{"formula": "Ag2Al2Se3S", "sg": "C2", "xc": "r²SCAN", "Debye temperature derived from elastic moduli [K]": 228.7}